Compound & Case & Method & Remark & Result \\
\hline
reaction AlH3(N(CH3)3)* → AlH2(N(CH3)3)* + H* on Al-terminated γ-TiAl(110) precovered with 6.6 I per nm² & 1.37 nm² cell & harmonic transition-state theory on r2SCAN+rVV10//rev-vdW-DF2 & the same calculation in rev-vdW-DF2 missed its lab check on clean surfaces' barriers; the surface itself rearranges; the layer rearranges into a higher form than its reference, and a lower one may exist; may include a further rebuilding of the surface; any barrier to entering the layer is left out; no saddle was found on the path; the slab's lower magnetic state isn't used; may be too fast, as any rise to the separated fragments isn't counted & log10 of the unblocked reaction probability per gas-surface encounter at 300 °C (no blocking by the layer) 0.0 \\
splitting of surface-bound H2O2 into 2 surface-bound OH fragments on iridium(111) with a pre-existing chlorine coverage of 7.8 atoms per nm² & 1.03 nm² cell & harmonic transition-state theory on rev-vdW-DF2 & this method missed its lab check on clean surfaces' barriers; the saddle has no imaginary mode on a rigid slab; the layer rearranges into a higher form than its reference, and a lower one may exist; the search may have missed a lower arrangement of the layer; any barrier to entering the layer is left out; the saddle is mainly another motion than the bond's breaking & log10 of the unblocked reaction probability per gas-surface encounter at 300 °C (no blocking by the layer) -1.1 \\
reaction Rh(C2H4)2(acac)* → Rh(C2H4)(acac)* + C2H4* on Rh(111) precovered with 1.3 acac per nm² & 1.57 nm² cell, acac: acetylacetonate & harmonic transition-state theory on RPBE//rev-vdW-DF2 & DFT didn't follow the whole path; may be too fast, as any rise to the separated fragments isn't counted & log10 of the unblocked reaction probability per gas-surface encounter at 300 °C (no blocking by the layer) -20.9 \\
H2O* → OH* + H* on Mo(321) already carrying 9.0 × 10¹⁴ CO/cm² & 1.11 nm² cell & harmonic transition-state theory on rev-vdW-DF2 & this method missed its lab check on clean surfaces' barriers; the layer has a lower arrangement that the search missed; the layer rearranges into a higher form than its reference, and a lower one may exist; the search may have missed a lower arrangement of the layer; any barrier to entering the layer is left out & log10 of the unblocked reaction probability per gas-surface encounter at 300 °C (no blocking by the layer) -1.1 \\
SiH2I2* dissociation into SiHI2* and H* on the Si-terminated (112) surface of tetragonal WSi2 with 5.6 preadsorbed I atoms per nm² & 1.24 nm² cell & harmonic transition-state theory on RPBE//rev-vdW-DF2 & the layer has a lower arrangement that the search missed; the barrier may be too high, as the path starts above the reactants' lowest state; the surface itself rearranges; the layer rearranges into a higher form than its reference, and a lower one may exist; may include a further rebuilding of the surface; a lower path, on which other bonds change too, may exist & log10 of the unblocked reaction probability per gas-surface encounter at 300 °C (no blocking by the layer) -37.5 \\
reaction IrCl3* → IrCl2* + Cl* on Si-terminated IrSi(011) (axes b < a < c) precovered with 3.8 N(CH3)2 per nm² & 1.57 nm² cell & harmonic transition-state theory on r2SCAN+rVV10//rev-vdW-DF2 & the same calculation in rev-vdW-DF2 missed its lab check on clean surfaces' barriers; the saddle has no imaginary mode on a rigid slab; the layer rearranges into a higher form than its reference, and a lower one may exist; an earlier saddle may be higher; may be too fast, as any rise to the separated fragments isn't counted & log10 of the unblocked reaction probability per gas-surface encounter at 300 °C (no blocking by the layer) 0.0 \\
the reaction Al(CH3)2Cl* → Al(CH3)2* + Cl* on Al/Ir-terminated IrAl(110) precovered with 7.8 CH3 per nm² & 1.02 nm² cell & harmonic transition-state theory on RPBE//rev-vdW-DF2 & the surface itself rearranges; the layer rearranges into a higher form than its reference, and a lower one may exist; may be too fast, as any rise to the separated fragments isn't counted & log10 of the unblocked reaction probability per gas-surface encounter at 300 °C (no blocking by the layer) -40.2 \\
dissociation of adsorbed SiH3N(CH3)2 into adsorbed SiH2N(CH3)2 and H on the Si-terminated C54-TiSi2(111) surface precovered with 1.7 C6H6/nm² & 1.82 nm² cell & harmonic transition-state theory on r2SCAN+rVV10//rev-vdW-DF2 & the same calculation in rev-vdW-DF2 missed its lab check on clean surfaces' barriers; any barrier to entering the layer is left out; may be too fast, as any rise to the separated fragments isn't counted & log10 of the unblocked reaction probability per gas-surface encounter at 300 °C (no blocking by the layer) 0.0 \\
reaction Ru(CH2CHCHCH2)(PhEt)* → Ru(CH2CHCHCH)(PhEt)* + H* on Ru(10-15) precovered with 5.9 CO per nm² & 1.69 nm² cell, PhEt: ethylbenzene & harmonic transition-state theory on RPBE//rev-vdW-DF2 & any barrier to entering the layer is left out; may be too fast, as any rise to the separated fragments isn't counted & log10 of the unblocked reaction probability per gas-surface encounter at 300 °C (no blocking by the layer) -11.2 \\
decomposition of Al(CH3)2Cl* to Al(CH3)2* + Cl* over aluminum-terminated RuAl(100) with preadsorbed oxygen (16.7 atoms/nm²) & 1.07 nm² cell & harmonic transition-state theory on RPBE//rev-vdW-DF2 & the layer has a lower arrangement that the search missed; the surface itself rearranges; counts from the reactant's rearranged layer; any barrier to entering the layer is left out; may be too fast, as any rise to the separated fragments isn't counted & log10 of the unblocked reaction probability per gas-surface encounter at 300 °C (no blocking by the layer) 0.0 \\
reaction Co(tmeda)Cl2* → CoCl2* + tmeda* on Co/Si-terminated CoSi(100) precovered with 6.4 Cl per nm² & 1.56 nm² cell, tmeda: tetramethylethylenediamine & harmonic transition-state theory on rev-vdW-DF2 & this method missed its lab check on clean surfaces' barriers; the barrier may be far too high, as the path may not begin at the reactant's lowest pose; any barrier to entering the layer is left out; only an estimate, as no saddle converged; may be too fast, as any rise to the separated fragments isn't counted & log10 of the unblocked reaction probability per gas-surface encounter at 300 °C (no blocking by the layer) -2.0 \\
the reaction Ni(iPr-amd)2* → Ni(CH3CH(CH3)NC(CH3)NC(CH3)CH3)(iPr-amd)* + H* on Al/Ni-terminated NiAl(110) precovered with 8.5 H per nm² & 1.64 nm² cell, iPr-amd: N,N'-diisopropylacetamidinate & harmonic transition-state theory on rev-vdW-DF2 & this method missed its lab check on clean surfaces' barriers; the barrier may be far too high, as the path may not begin at the reactant's lowest pose; the surface itself rearranges; any barrier to entering the layer is left out; may be too fast, as any rise to the separated fragments isn't counted & log10 of the unblocked reaction probability per gas-surface encounter at 300 °C (no blocking by the layer) -0.7 \\
the reaction MoCl4* → MoCl3* + Cl* on Si-terminated Mo3Si(110) precovered with 5.9 I per nm² & 1.35 nm² cell & harmonic transition-state theory on RPBE//rev-vdW-DF2 & may be too fast, as any rise to the separated fragments isn't counted & log10 of the unblocked reaction probability per gas-surface encounter at 300 °C (no blocking by the layer) -22.8 \\
Mo(PF3)6* → Mo(PF3)5* + PF3* on Si-terminated tetragonal MoSi2(112) & - & harmonic transition-state theory on RPBE//rev-vdW-DF2 & - & log10 γ at 300 °C, γ = reaction probability per gas-surface collision -22.3 \\
reaction Pt(CH3)3(Cp)* → Pt(CH3)2(Cp)* + CH3* on Si-terminated PtSi(011) (axes b < a < c) precovered with 5.7 Cl per nm² & 1.58 nm² cell & harmonic transition-state theory on RPBE//rev-vdW-DF2 & the surface itself rearranges; may be too fast, as any rise to the separated fragments isn't counted & log10 of the unblocked reaction probability per gas-surface encounter at 300 °C (no blocking by the layer) -23.5 \\
reaction RhCl(CO)2* → Rh(CO)2* + Cl* on Al/Rh-terminated RhAl(110) precovered with 5.9 Cl per nm² & 1.01 nm² cell & harmonic transition-state theory on optB88-vdW//rev-vdW-DF2 & the same calculation in rev-vdW-DF2 missed its lab check on clean surfaces' barriers; the saddle has no imaginary mode on a rigid slab; may be too fast, as any rise to the separated fragments isn't counted & log10 of the unblocked reaction probability per gas-surface encounter at 300 °C (no blocking by the layer) 0.0 \\
reaction CoH(PF3)4* → Co(PF3)4* + H* on Si-terminated CoSi2(111) precovered with 8.1 H per nm² & 1.49 nm² cell & harmonic transition-state theory on RPBE//rev-vdW-DF2 & the layer has a lower arrangement that the search missed; may be too fast, as any rise to the separated fragments isn't counted & log10 of the unblocked reaction probability per gas-surface encounter at 300 °C (no blocking by the layer) -10.8 \\